{"compound": "cubic MgHf₃N₄", "space_group": "Pm3̄m, no. 221", "system": "+3.6% shear strain between [001] and [110]", "method": "HSE06", "remark": "without LO-TO splitting", "highest zone-center phonon [cm⁻¹]": 565}
{"compound": "Ti3C2P", "space_group": "P63/mmc", "method": "PET-MAD-S 1.6 (machine-learned potential)", "remark": "without LO-TO splitting", "highest zone-center phonon [cm⁻¹]": 651}
{"compound": "tetragonal Ti₂ZrVGe₂", "space_group": "P4̄m2, no. 115", "system": "-1.5% biaxial strain in the (001) plane", "method": "HSEsol", "remark": "without LO-TO splitting", "highest zone-center phonon [cm⁻¹]": 363}
{"compound": "rhombohedral CrAlH₆", "space_group": "R3̄, no. 148", "method": "r²SCAN", "remark": "without LO-TO splitting", "highest zone-center phonon [cm⁻¹]": 2030}